First-principles data

Crystal  Case  Method  Remark  Result
amorphous Ga2O3  O atom (bonded to 3 Ga; to 2 Ga without the defect; 2.38 Å from the defect) at interstitial H (charge -1; as H on metal; nearest metals Ga at 1.5 Å, Ga at 2.2 Å, Ga at 2.7 Å, Ga at 2.8 Å and Ga at 2.9 Å)  LAK on r²SCAN geometries  such values missed their lab check; a learned potential made the glass; usually not the lowest form at this charge  nuclear quadrupole coupling constant C_Q of ¹⁷O 3.29 MHz
amorphous gallium zinc oxide with an atomic Ga:Zn ratio of 5:1  O atom (bonded to 2 Ga and 1 Zn; 3.16 Å from the defect) at an O vacancy holding one H (charge +1; as H on metal; the missing O was bonded to 3 Ga; nearest metals Ga at 1.8 Å, Ga at 2.1 Å, Ga at 2.9 Å, Ga at 3.1 Å and Ga at 3.7 Å)  LAK on r²SCAN geometries  such values missed their lab check; a learned potential made the glass; includes a lasting rearrangement of the glass  nuclear quadrupole coupling constant C_Q of ¹⁷O 4.91 MHz
amorphous phase of In-Ga-Zn-O with 1:4:1 cation stoichiometry  O atom (bonded to 1 In, 1 Ga and 1 Zn; 3.01 Å from the defect) at interstitial H (charge -1; as H on metal; nearest metals Zn at 1.7 Å, In at 1.8 Å, Ga at 2.8 Å, Ga at 2.9 Å and Ga at 3.4 Å)  LAK on r²SCAN geometries  such values missed their lab check; a learned potential made the glass; usually not the lowest form at this charge  nuclear quadrupole coupling constant C_Q of ¹⁷O 4.40 MHz
amorphous gallium zinc oxide with an atomic Ga:Zn ratio of 1:1  O atom (bonded to 2 Ga and 1 Zn; 3.46 Å from the defect) at interstitial H (charge -1; as a hydroxyl; nearest metals Zn at 2.4 Å, Zn at 2.5 Å, Ga at 2.6 Å, Zn at 2.7 Å and Ga at 2.9 Å)  LAK on r²SCAN geometries  such values missed their lab check; a learned potential made the glass; metals trap two of the electrons  nuclear quadrupole coupling constant C_Q of ¹⁷O 5.49 MHz
InGaZnO$_4$ (amorphous)  O atom (bonded to 1 In, 1 Ga and 1 Zn; 2.79 Å from the defect) at an O vacancy holding one H (charge -1; as H on metal; the missing O was bonded to 2 In, 1 Ga and 1 Zn; nearest metals In at 1.8 Å, Zn at 1.9 Å, Ga at 2.3 Å, In at 2.6 Å and Zn at 3.0 Å)  DFT (r2SCAN)  such values missed their lab check; a learned potential made the glass; it may ionize in a larger cell; metals trap two of the electrons, and in HSE06 such forms are almost never as stable as charge +1  nuclear quadrupole coupling constant C_Q of ¹⁷O 5.19 MHz; quadrupolar asymmetry 0.83
amorphous phase of In-Ga-Zn-O with 1:1:2 cation stoichiometry  O atom (bonded to 2 Ga and 1 Zn; 3.54 Å from the defect) at an O vacancy (charge +2; the missing O was bonded to 1 Ga and 3 Zn; nearest metals Zn at 2.1 Å, Zn at 2.3 Å, Ga at 2.9 Å, Zn at 2.9 Å and Zn at 3.4 Å)  LAK on r²SCAN geometries  such values missed their lab check; a learned potential made the glass  nuclear quadrupole coupling constant C_Q of ¹⁷O 4.38 MHz
amorphous In-Zn oxide (In:Zn = 1:2)  O atom (bonded to 2 In and 1 Zn; to 2 In and 2 Zn without the defect; 2.71 Å from the defect) at interstitial H (charge +1; as a hydroxyl; nearest metals Zn at 2.3 Å, In at 2.7 Å, Zn at 2.8 Å, In at 2.9 Å and Zn at 3.0 Å)  LAK on r²SCAN geometries  such values missed their lab check; a learned potential made the glass; includes a lasting rearrangement of the glass  nuclear quadrupole coupling constant C_Q of ¹⁷O 4.77 MHz
amorphous In-Ga-Zn oxide (In:Ga:Zn = 2:3:1)  O atom (bonded to 1 In, 1 Ga and 1 Zn; 2.74 Å from the defect) at interstitial H (charge -1; as H on metal; nearest metals Zn at 1.6 Å, Zn at 1.8 Å, In at 2.6 Å, Ga at 3.1 Å and Ga at 3.4 Å)  DFT (r2SCAN)  such values missed their lab check; a learned potential made the glass; usually not the lowest form at this charge; includes a lasting rearrangement of the glass  nuclear quadrupole coupling constant C_Q of ¹⁷O 5.32 MHz; quadrupolar asymmetry 0.53
amorphous In-Zn oxide (In:Zn = 1:1)  O atom (neighbours Zn at 1.93 Å (which has 4 O), Zn at 1.97 Å (3 O), In at 2.21 Å (5 O), In at 2.49 Å (5 O); 2.77 Å from the defect) at an O vacancy with one H 2.2 Å away (charge -1; as H on metal; the missing O was bonded to 2 In and 1 Zn; the metals nearest to the vacant site are In at 1.6 Å, In at 1.8 Å, Zn at 2.3 Å, In at 3.2 Å and In at 3.3 Å)  LAK on r²SCAN geometries  such values missed their lab check; a learned potential made the glass; the structure isn't a minimum in HSE06; it may ionize in a larger cell; metals trap two of the electrons, and in HSE06 such forms are almost never as stable as charge +1  nuclear quadrupole coupling constant C_Q of ¹⁷O 2.56 MHz; quadrupolar asymmetry 0.22
amorphous phase of In-Ga-Zn-O with 4:1:1 cation stoichiometry  O atom (bonded to 3 In and 1 Zn; 3.93 Å from the defect) at interstitial H (charge -1; as a hydroxyl; nearest metals Zn at 2.5 Å, In at 2.5 Å, In at 2.7 Å, In at 2.8 Å and In at 3.0 Å)  DFT (r2SCAN)  such values missed their lab check; a learned potential made the glass; metals trap two of the electrons, and in HSE06 such forms are almost never as stable as charge +1; includes a lasting rearrangement of the glass  nuclear quadrupole coupling constant C_Q of ¹⁷O 2.52 MHz; quadrupolar asymmetry 0.87
amorphous In2O3  O atom (bonded to 3 In; 2.99 Å from the defect) at interstitial H (charge -1; as H on metal; nearest metals In at 1.7 Å, In at 3.1 Å, In at 3.1 Å, In at 3.2 Å and In at 3.5 Å)  HSE06 on r²SCAN geometries  such values missed their lab check; a learned potential made the glass; usually not the lowest form at this charge; includes a lasting rearrangement of the glass  nuclear quadrupole coupling constant C_Q of ¹⁷O 6.13 MHz
amorphous In-Ga oxide (In:Ga = 1:5)  O atom (bonded to 3 Ga; 3.28 Å from the defect) at an O vacancy (charge 0; the missing O was bonded to 1 In and 2 Ga; nearest metals In at 1.8 Å, Ga at 1.8 Å, Ga at 3.0 Å, Ga at 3.1 Å and Ga at 3.5 Å)  DFT (r2SCAN)  such values missed their lab check; a learned potential made the glass  nuclear quadrupole coupling constant C_Q of ¹⁷O 5.51 MHz; quadrupolar asymmetry 0.13
amorphous phase of In-Ga-Zn-O with 3:1:1 cation stoichiometry  O atom (bonded to 1 In and 2 Ga at 1.81 to 2.17 Å), defect-free quenched configuration #7  LAK on r²SCAN geometries  such values missed their lab check; a learned potential made the glass  nuclear quadrupole coupling constant C_Q of ¹⁷O 4.45 MHz
amorphous In-Ga-Zn oxide (In:Ga:Zn = 2:1:3)  O atom (bonded to 2 In, 1 Ga and 1 Zn; 3.44 Å from the defect) at interstitial H (charge +1; as a hydroxyl; nearest metals In at 2.5 Å, In at 2.6 Å, Ga at 2.6 Å, Zn at 2.7 Å and In at 2.7 Å)  LAK on r²SCAN geometries  such values missed their lab check; a learned potential made the glass  nuclear quadrupole coupling constant C_Q of ¹⁷O 2.54 MHz
amorphous Ga-Zn oxide (Ga:Zn = 2:1)  O atom (bonded to 3 Ga at 1.85 to 1.95 Å), defect-free, quenched sample 7  LAK on r²SCAN geometries  such values missed their lab check; a learned potential made the glass  nuclear quadrupole coupling constant C_Q of ¹⁷O 4.98 MHz
amorphous phase of In-Ga-Zn-O with 3:2:1 cation stoichiometry  O atom (bonded to 2 In and 2 Ga; to 2 In and 1 Ga without the defect; 2.69 Å from the defect) at an O vacancy with two H 2.1 and 4.1 Å away (charge +2; as one H on metal and a hydroxyl; the missing O was bonded to 1 In and 2 Ga; the metals nearest to the vacant site are Ga at 2.4 Å, In at 2.5 Å, Ga at 2.6 Å, In at 3.2 Å and In at 3.3 Å)  LAK on r²SCAN geometries  such values missed their lab check; a learned potential made the glass  nuclear quadrupole coupling constant C_Q of ¹⁷O 2.32 MHz
amorphous gallium zinc oxide with an atomic Ga:Zn ratio of 1:2  O atom (bonded to 1 Ga and 3 Zn at 1.89 to 2.04 Å), defect-free quenched configuration #6  r²SCAN with semicore states  such values missed their lab check; a learned potential made the glass  nuclear quadrupole coupling constant C_Q of ¹⁷O -2.85 MHz
amorphous indium gallium oxide with an atomic In:Ga ratio of 1:1  O atom (bonded to 3 In; 2.77 Å from the defect) at an O vacancy holding two H (charge 0; as two H on metals; the missing O was bonded to 2 In and 2 Ga; nearest metals Ga at 2.2 Å, Ga at 2.2 Å, In at 2.3 Å, In at 2.8 Å and In at 3.4 Å)  LAK on r²SCAN geometries  such values missed their lab check; a learned potential made the glass  nuclear quadrupole coupling constant C_Q of ¹⁷O -3.01 MHz
amorphous Ga-Zn oxide (Ga:Zn = 1:5)  O atom (bonded to 1 Ga and 3 Zn at 1.84 to 2.37 Å), defect-free, quenched sample 3  r²SCAN with semicore states  such values missed their lab check; a learned potential made the glass  nuclear quadrupole coupling constant C_Q of ¹⁷O 3.25 MHz
amorphous phase of In-Ga-Zn-O with 2:1:2 cation stoichiometry  O atom (bonded to 2 In and 1 Ga; 3.09 Å from the defect) at an O vacancy (charge +2; the missing O was bonded to 1 In, 1 Ga and 1 Zn; nearest metals Zn at 2.7 Å, Zn at 2.7 Å, Ga at 2.8 Å, In at 3.1 Å and Ga at 3.6 Å)  DFT (r2SCAN)  such values missed their lab check; a learned potential made the glass; includes a lasting rearrangement of the glass; the sign means little, as η is near 1  nuclear quadrupole coupling constant C_Q of ¹⁷O -5.86 MHz; quadrupolar asymmetry 0.99
amorphous phase of In-Ga-Zn-O with 2:1:1 cation stoichiometry  O atom (bonded to 3 In and 1 Ga; 3.28 Å from the defect) at interstitial H (charge -1; as H on metal; nearest metals In at 1.8 Å, In at 2.1 Å, In at 2.8 Å, Ga at 3.1 Å and In at 3.2 Å)  DFT (r2SCAN)  such values missed their lab check; a learned potential made the glass; usually not the lowest form at this charge  nuclear quadrupole coupling constant C_Q of ¹⁷O 2.49 MHz; quadrupolar asymmetry 0.24
amorphous indium gallium oxide with an atomic In:Ga ratio of 1:2  O atom (bonded to 1 In and 2 Ga; 2.88 Å from the defect) at interstitial H (charge -1; as H on metal; nearest metals Ga at 1.7 Å, In at 2.1 Å, Ga at 2.5 Å, Ga at 3.1 Å and Ga at 3.4 Å)  LAK on r²SCAN geometries  such values missed their lab check; a learned potential made the glass; usually not the lowest form at this charge  nuclear quadrupole coupling constant C_Q of ¹⁷O 5.15 MHz
amorphous In-Zn oxide (In:Zn = 1:5)  O atom (bonded to 1 In and 3 Zn; 2.99 Å from the defect) at an O vacancy holding one H (charge +1; as H on metal; the missing O was bonded to 4 Zn; nearest metals Zn at 1.9 Å, Zn at 2.0 Å, Zn at 2.1 Å, Zn at 3.1 Å and Zn at 3.1 Å)  DFT (r2SCAN)  such values missed their lab check; a learned potential made the glass  nuclear quadrupole coupling constant C_Q of ¹⁷O 2.64 MHz; quadrupolar asymmetry 0.42
amorphous phase of In-Ga-Zn-O with 3:1:2 cation stoichiometry  O atom (bonded to 4 In; 2.94 Å from the defect) at an O vacancy (charge 0; the missing O was bonded to 3 In and 1 Ga; nearest metals In at 1.5 Å, Ga at 1.8 Å, In at 2.3 Å, In at 2.4 Å and Zn at 3.0 Å)  HSE06 on r²SCAN geometries  such values missed their lab check; a learned potential made the glass; it may ionize in a larger cell  nuclear quadrupole coupling constant C_Q of ¹⁷O -2.50 MHz
amorphous indium zinc oxide with an atomic In:Zn ratio of 1:3  O atom (bonded to 1 In and 3 Zn; 3.00 Å from the defect) at an O vacancy holding one H (charge -1; as H on metal; the missing O was bonded to 1 In and 3 Zn; nearest metals In at 1.5 Å, Zn at 1.8 Å, Zn at 1.9 Å, Zn at 2.2 Å and In at 3.3 Å)  HSE06 on r²SCAN geometries  such values missed their lab check; a learned potential made the glass; it may ionize in a larger cell; metals trap two of the electrons, and in HSE06 such forms are almost never as stable as charge +1  nuclear quadrupole coupling constant C_Q of ¹⁷O -2.77 MHz
amorphous indium gallium oxide with an atomic In:Ga ratio of 2:1  O atom (bonded to 3 Ga at 1.92 to 2.00 Å), defect-free quenched configuration #6  LAK on r²SCAN geometries  such values missed their lab check; a learned potential made the glass; the sign means little, as η is near 1  nuclear quadrupole coupling constant C_Q of ¹⁷O -2.00 MHz
amorphous phase of In-Ga-Zn-O with 1:3:6 cation stoichiometry  O atom (bonded to 1 In, 1 Ga and 2 Zn; 2.79 Å from the defect) at interstitial H (charge -1; as H on metal; nearest metals Zn at 1.6 Å, Zn at 1.8 Å, Ga at 2.5 Å, Zn at 3.1 Å and In at 3.2 Å)  LAK on r²SCAN geometries  such values missed their lab check; a learned potential made the glass; usually not the lowest form at this charge  nuclear quadrupole coupling constant C_Q of ¹⁷O 1.48 MHz
amorphous indium zinc oxide with an atomic In:Zn ratio of 5:1  O atom (bonded to 3 In and 1 Zn at 1.99 to 2.22 Å), defect-free quenched configuration #5  r²SCAN with semicore states  such values missed their lab check; a learned potential made the glass  nuclear quadrupole coupling constant C_Q of ¹⁷O -1.16 MHz
amorphous In-Zn oxide (In:Zn = 2:1)  O atom (bonded to 3 In and 1 Zn; 2.97 Å from the defect) at interstitial H (charge -1; as a hydroxyl; nearest metals Zn at 2.4 Å, Zn at 2.6 Å, In at 2.7 Å, In at 2.8 Å and In at 2.8 Å)  LAK on r²SCAN geometries  such values missed their lab check; a learned potential made the glass; it may ionize in a larger cell; metals trap two of the electrons, and in HSE06 such forms are almost never as stable as charge +1  nuclear quadrupole coupling constant C_Q of ¹⁷O 2.47 MHz
amorphous phase of In-Ga-Zn-O with 10:1:1 cation stoichiometry  O atom (bonded to 2 In and 1 Ga; 3.12 Å from the defect) at an O vacancy holding two H (charge +2; as one H on metal and a hydroxyl; the missing O was bonded to 3 In and 1 Ga; nearest metals Ga at 1.8 Å, In at 2.2 Å, In at 2.5 Å, In at 2.8 Å and In at 3.6 Å)  LAK on r²SCAN geometries  such values missed their lab check; a learned potential made the glass; includes a lasting rearrangement of the glass  nuclear quadrupole coupling constant C_Q of ¹⁷O 4.33 MHz
amorphous In-Ga-Zn oxide (In:Ga:Zn = 1:1:4)  O atom (bonded to 1 In, 1 Ga and 1 Zn at 1.86 to 2.09 Å), defect-free, quenched sample 5  LAK on r²SCAN geometries  such values missed their lab check; a learned potential made the glass  nuclear quadrupole coupling constant C_Q of ¹⁷O 3.37 MHz